Calculated properties

According to rev-vdW-DF2//r2SCAN+rVV10, the reaction H2(g) + F* → H* + HF(g) (exchange with a surface group; the two bonds swap partners) at a surface Si atom on F-covered Si(111) (1.15 nm² cell) (remark: not checked against measurements) has an adsorption energy before reaction (negative if bound) of -0.04 eV, a reaction energy (from the separated reactants to the separated products) of 0.88 eV, a reaction energy (from the separated reactants to the adsorbed products, before desorption) of 0.70 eV and a desorption energy of the gaseous product of 0.17 eV.